Calculations on Sr2AgO2F (space group R-3m) with HSE06 hybrid DFT yield a theoretical direct band gap of 4.48 eV and a bandgap calculated with spin–orbit coupling (SOC) of 3.81 eV.
Calculations on ThVO4Cl (space group C2/m, no. 12) with HSE06 hybrid DFT yield a theoretical direct band gap of 4.22 eV, a bandgap calculated with spin–orbit coupling (SOC) of 4.00 eV and a theoretical minimum direct band gap with spin-orbit coupling of 4.21 eV.
With HSE06 hybrid DFT, we obtain for RbIrO4 (space group C2/c, no. 15) a theoretical direct band gap of 1.90 eV, a bandgap calculated with spin–orbit coupling (SOC) of 1.93 eV and a theoretical minimum direct band gap with spin-orbit coupling of 1.95 eV.
Calculations on V2SiO4 (space group Pnma, no. 62) with HSE06 hybrid DFT yield a theoretical direct band gap of 3.14 eV.
Calculations on Ba6N3IBr2 (space group P-3m1, no. 164) with r2SCAN+rVV10 yield a theoretical direct band gap of 1.23 eV and a bandgap calculated with spin–orbit coupling (SOC) of 1.22 eV.
Calculations on CsV3O6(TeO3)2 (space group P6_3, no. 173) with HSE06 hybrid DFT yield a theoretical direct band gap of 4.13 eV, a bandgap calculated with spin–orbit coupling (SOC) of 4.11 eV and a theoretical minimum direct band gap with spin-orbit coupling of 4.11 eV.
With r2SCAN+U, we obtain for NiCr2PaO8 (space group I-4m2, no. 119) a theoretical direct band gap of 0.23 eV and a bandgap calculated with spin–orbit coupling (SOC) of 0.22 eV.
Calculations on La2UN4 (space group Pbam, no. 55) with HSE06 hybrid DFT yield a theoretical direct band gap of 2.72 eV, a bandgap calculated with spin–orbit coupling (SOC) of 2.17 eV and a theoretical minimum direct band gap with spin-orbit coupling of 2.49 eV.